Simulation summary

formula	method	remark	log10 of an upper bound on the high-pressure-limit rate coefficient in cm³ molecule⁻¹ s⁻¹ at 100 °C	log10 of an upper bound on the high-pressure-limit rate coefficient in cm³ molecule⁻¹ s⁻¹ at 200 °C	log10 of an upper bound on the high-pressure-limit rate coefficient in cm³ molecule⁻¹ s⁻¹ at 300 °C	log10 of an upper bound on the high-pressure-limit rate coefficient in cm³ molecule⁻¹ s⁻¹ at 400 °C
HfF₄ + Al(CH₃)₃ → Hf(CH₃)F₃ + Al(CH₃)₂F (gas-phase ligand exchange)	collision-limit rate theory on CCSD(T)//ωB97X-D3(BJ)	not checked against measurements; no saddle was found, and the real rate may be far lower; the pair may be trapped as a complex	-9.9	-9.7	-9.6	-9.5